DFT results

At the RPBE//rev-vdW-DF2 level, the reaction Ru(acac)2(CO)2(g) + 2 H2(g) → Ru(s) + 9/2 C2H4(g) + 3 CO2(g) (acac: acetylacetonate) (remark: this method missed its lab check, putting depositions too far uphill) shows an E_elec(products) − E_elec(reactants) of 0.51 eV, a free energy change of the reaction at 200 °C, 1 bar of each gas of -2.97 eV, a free energy change of the reaction at 300 °C, 1 bar of each gas of -3.68 eV and a free energy change of the reaction at 400 °C, 1 bar of each gas of -4.38 eV. At the ωB97M-V//ωB97X-D3(BJ) level, the gas-phase dissociation BCl2(OMe)⁻ → BCl(OMe)⁻ + Cl (remark: not checked against measurements; the ion is at best metastable) shows an energy of dissociation at 0 K of 3.83 eV. According to CCSD(T)//ωB97X-D3(BJ), the dipolar dissociation (DD) channel e⁻ + CrO2(NH2)2 → O⁻ + [CrO(NH2)2]⁺ + e⁻ (gas phase) (remark: not checked against measurements; some of this molecule's thresholds have a large triples correction; a structure keeps a stray imaginary mode; spin-contaminated) has a 0 K thermochemical threshold energy of 11.83 eV. At the r²SCAN+rVV10 level, CO2 adsorbed on Si(111), with one H on each top Si atom (coverage 0.87 per nm², intact) (remark: not checked against measurements) shows an E_ads (negative for stable adsorption) of -0.14 eV. At the r²SCAN level, an O atom (neighbours Ga at 1.83 Å (which has 4 O), Zn at 2.03 Å (4 O), Zn at 2.03 Å (4 O), Zn at 2.22 Å (3 O); 2.85 Å from the defect) at interstitial H (charge -1; as H on metal; nearest metals Zn at 1.6 Å, Zn at 2.6 Å, Ga at 2.7 Å, Zn at 3.1 Å and In at 3.1 Å) in low-density a-InGaZnO4 model with ρ = 5.24 g·cm⁻³ (remark: such values missed their lab check; a learned potential made the glass; usually not the lowest form at this charge) shows a C_Q(¹⁷O) of 3.33 MHz and an asymmetry parameter η of the electric field gradient tensor of 0.67. According to optB88-vdW on rev-vdW-DF2 geometries, an ordered monolayer of the phosphonic acid C8H19O3P (R-PO(OH)2 → RPO3H* + H*, R = octyl, H* on a surface anion) on bare rutile TiO2(110) (3.49 molecules per nm², 2 per cell) (remark: this kind of calculation missed its lab check; sensitive to the slab's thickness; such changes were mostly too negative; protons moved, so the layer isn't quite the equation's product) has a ΔΦ (vacuum level shift, no band bending) of -1.47 eV. According to transition-state theory on optB88-vdW//r²SCAN+rVV10, the reaction O-H* + HfCl4 → O-HfCl3* + HCl at a full inhibitor layer of HCOOH (bound by HCOOH + OH* → CHO2* + H2O; 6.7 per nm²), less one molecule per cell, on non-crystalline HfO2 with 6.7 surface OH groups per square nanometer (lateral cell area 1.19 nm², under 10 Pa of gas) (remark: not checked against measurements; from a constrained structure, not a true saddle; one patch of a glass that a learned potential made; with estimated vibrations) has a log k (base 10, k in s⁻¹) for the surface reaction from the adsorbed state at 250 °C of -9.0. According to r²SCAN, the 3C polytype of SiC (F-43m) with phosphorus substituting for 3.7% of the silicon at a dopant density of 1.8×10²¹ cm⁻³ (without spin-orbit coupling, periodic arrangement of neutral dopant atoms, undoped bulk r2SCAN cell dimensions) (remark: not checked against measurements) has a root-mean-square matrix element for electron scattering by dopants, multiplied by the cell volume, at wavevector transfer 0.96 Å⁻¹ and 0.89 eV from the band edge of 21 eV Å³. According to rev-vdW-DF2//r²SCAN+rVV10, the ligand transfer F* + GaCl3 → Cl* + GaFCl2, which hands Cl to a top Al atom (originally bonded to 5 F) on α-AlF3(01-12), 5c site (1.92 nm² supercell) (remark: not checked against measurements) has a ΔE_ads before reaction (negative if bound) of -1.42 eV. According to harmonic transition-state theory on r²SCAN+rVV10//rev-vdW-DF2, the surface reaction CH2C(ads) → CH2(ads) + C(ads) on Mo/N-terminated β-Mo2N(001) (remark: the same calculation in rev-vdW-DF2 missed its lab check on barriers) has a log10 k_f(200 °C) in s⁻¹ of 0.1, a log10 k_f(300 °C) in s⁻¹ of 2.4, a log10 k_f(400 °C) in s⁻¹ of 4.0 and a log10(k_rev/s⁻¹) at 300 °C, per site at unit coverages of -0.4. According to LAK on r²SCAN geometries, a Ga atom (neighbours O at 1.84, 1.89, 1.91 and 1.94 Å; nearest metal Ga at 2.72 Å; 1.71 Å from the defect) at an O vacancy (charge +1; the missing O was bonded to 3 Ga; nearest metals Ga at 1.7 Å, Ga at 1.7 Å, Ga at 2.5 Å, Ga at 3.1 Å and Ga at 3.1 Å) in amorphous form of Ga2O3 (remark: not checked against measurements; a learned potential made the glass; the isotropic part lacks core polarization; this form is never the stable one in HSE06) has an A_iso(⁶⁹Ga) of 800 MHz, a ⁶⁹Ga principal HFCC (smallest in magnitude) of 757 MHz, a gallium-69 principal hyperfine parameter A of intermediate magnitude of 762 MHz and a largest-magnitude principal value of the ⁶⁹Ga hyperfine tensor of 882 MHz. At the PBE0-D3(BJ) level, the gas-phase reaction GeCl(OiPr)3 → GeCl(OiPr)2 + OiPr (remark: not checked against measurements) shows a bond dissociation enthalpy at 298 K of 359.0 kJ/mol and a ΔrS(298 K, 1 bar) of 212 J/(mol K). At the PBE0-D3(BJ) level, the gas-phase reaction AlCl(NH2)2 → AlCl(NH2) + NH2 (remark: not checked against measurements) shows a bond dissociation enthalpy at 298 K of 428.1 kJ/mol and a ΔrS(298 K, 1 bar) of 164 J/(mol K). According to optB86b-vdW on r²SCAN geometries, Ti migration by the vacancy mechanism in TaN (space group P-6m2) (on Ta's site, paired with a vacancy of Ta, rich limits set by the pure elements or spontaneous vacancies, ignoring other compounds) (remark: the same calculation in r2SCAN missed its lab check; a lower path may be missing; diffusion in real samples may be far faster) has an activation energy of diffusion with equilibrium vacancies, Ta-rich of 7.17 eV and an activation energy of diffusion with equilibrium vacancies, N-rich of 4.50 eV. According to DLPNO-CCSD(T)/CBS//B3LYP-D4 plus ωB97M-V/SMD solvation, the reaction in water with reactants CH3COOH and SiF2(OH)(OSiH3) and products SiF2(OH)(OC(O)(CH3)) and SiH3(OH) (undissociated solutes at 1 mol L⁻¹ in pure water, no explicit solvent molecules) (remark: checked against only a few measurements) has a ΔG at 25 °C of 35.8 kJ/mol. According to GGA-PBEsol, V_N in a TiN(001)/m-ZrO2(010)/TiN(001) stack (N = 9.2×10¹³ cm⁻², inside the electrode at 4.2 Å from interface 1, first shell of 6 Ti) (remark: one site in one model; the oxide holds a little charge at the Fermi level; only its sign was checked against measurements) has an electron Schottky barrier shift (positive if the effective work function rises) of -0.01 eV.